Simulation summary

La2Au3GaAl4 in P-4m2, point defect V_La^{0}, 30-atom host supercell, chemical potentials taken from the elemental phases
functional: PET-OMat-S (machine-learned potential)
E_f: 3.76 eV